First-principles data

crystal  symmetry  system  method  calculated band gap E$_g$ [eV]
Ga$_2$Tl$_2$S$_3$Te  P3m1  at 2 GPa  HSE06+D3(BJ)  0.74